With PBEsol, we obtain for the (101) face of CsMn2P2 (I4/mmm) (7.3 Å thick layer) a WF of 3.80 eV.
Calculations on the (110) face of CuNiRu (I4mm) (3.7 Å thick layer) with PBE yield a WF of 4.85 eV.
Calculations on the (110) face of GeMoSi (I4mm) (6.9 Å thick layer) with PBEsol yield a WF of 4.28 eV.
Calculations on the (010) surface of Cu2SnS3 (Cc) (5.6 Å film) with LDA yield a WF of 5.17 eV.